DFT results

According to DFT-r2SCAN, Y₄CTe₂Se in P2/m has an elastic constant (C46) of 13.9 GPa.